Q: What does SCAN give for Mg2Ga2O5 (magnesium gallium oxide) (space group P63/mmc, hexagonal)?
A: The reflectance R at λ = 589 nm is 9.538 %, the index of refraction n for 589 nm light is 1.894, the extinction coefficient k at 589 nm is 0.000, the index of refraction n for 193 nm light is 2.052 and the extinction coefficient k at 193 nm is 0.326.